Calculations on RhCl adsorbed on Rh(111) precovered with 6.0 N per nm² (1.01 nm² cell) with RPBE//rev-vdW-DF2 (remark: the same calculation in rev-vdW-DF2 missed its lab check on clean surfaces; the layer has a lower arrangement that the search missed) yield a formation energy with Rh(s), HCl(g) and H2(g) as reference states of 0.60 eV and a weakening of adsorption relative to the clean surface (positive if weaker) of 0.07 eV.
Calculations on cyclo[C(CH(CH2)(CH3))CHCHC(CH3)CHCH] adsorbed on Ru(10-15) with rev-vdW-DF2 (remark: this method missed its lab check) yield a formation energy w.r.t. CH4(g) + H2(g) of 5.97 eV.
Calculations on Cl occupying the oxygen site in amorphous 2:1:2 In-Ga-Zn oxide (at an O site originally bonded to Zn at 2.03 Å, Zn at 2.08 Å, In at 2.11 Å, In at 2.25 Å, Fermi level at the conduction band minimum, against ½Cl2 and ½O2) with hybrid DFT (HSE06) (remark: a learned potential made the glass; not checked against measurements; one site in one model; includes a lasting rearrangement of the glass) yield a formation energy at charge +1 of 0.29 eV and a formation energy at charge -1 of 2.00 eV.
Calculations on Ti(N(CH3)2)2(NH2) adsorbed on N/Ti-terminated TiN(100) with optB88-vdW//rev-vdW-DF2 (remark: the same calculation in rev-vdW-DF2 missed its lab check) yield a formation energy referenced to solid Ti and gas-phase CH4, NH3 and H2 of -0.06 eV.
Calculations on Cl on O's site in amorphous InGaZnO4 (cooled at 3 K/ps) (at an O site originally bonded to Ga at 1.84 Å, In at 2.06 Å, In at 2.12 Å, Fermi level at the conduction band minimum, against ½Cl2 and ½O2) with DD-PBE0 (remark: a learned potential made the glass; not checked against measurements; one site in one model; the ion has left its site, so it's more like an interstitial near a neutral vacancy; includes a lasting rearrangement of the glass) yield a formation energy at charge -1 of 3.34 eV.
Calculations on CH2C adsorbed on Si-terminated Mo5Si3(110) with r2SCAN+rVV10//rev-vdW-DF2 (remark: the same calculation in rev-vdW-DF2 missed its lab check) yield a formation energy w.r.t. CH4(g) + H2(g) of 2.13 eV.
Calculations on CH3CHCC adsorbed on Co/Si-terminated CoSi2(110) with RPBE//rev-vdW-DF2 (remark: the same calculation in rev-vdW-DF2 missed its lab check) yield a formation energy w.r.t. CH4(g) + H2(g) of 5.88 eV.
Calculations on CH adsorbed on Ir(111) precovered with 5.8 I per nm² (1.03 nm² cell) with RPBE//rev-vdW-DF2 (remark: the same calculation in rev-vdW-DF2 missed its lab check on clean surfaces) yield a formation energy w.r.t. CH4(g) + H2(g) of 1.37 eV and a weakening of adsorption relative to the clean surface (positive if weaker) of 0.55 eV.
With optB88-vdW//rev-vdW-DF2, we obtain for Mo(CH2CHCH)Cp(CO)2 adsorbed on Mo(110) (remark: the same calculation in rev-vdW-DF2 missed its lab check) a formation energy referenced to solid Mo and gas-phase CH4, H2O and H2 of 6.90 eV.
With optB88-vdW//rev-vdW-DF2, we obtain for Ti(C2H4)(CH3)Cl2* on γ-TiAl(110) with Al termination (remark: the same calculation in rev-vdW-DF2 missed its lab check) a formation energy referenced to solid Ti and gas-phase CH4, HCl and H2 of -2.17 eV.
Calculations on atomic H adsorbed on Si/Ti-terminated C54-TiSi2(131) (axes a < b < c) with r2SCAN+rVV10//rev-vdW-DF2 (remark: the same calculation in rev-vdW-DF2 missed its lab check) yield a formation energy with H2(g) as the reference state of -0.26 eV.
With hybrid DFT (HSE06), we obtain for interstitial F in amorphous In-Ga-Zn oxide (In:Ga:Zn = 1:4:1) (at a site where it rests at charge -1 as a fluoride ion, with F bonded to Ga at 1.96 Å, Ga at 2.11 Å, Fermi level at the conduction band minimum, against ½F2) (remark: a learned potential made the glass; not checked against measurements; one site in one model) a formation energy at charge -1 of -3.08 eV.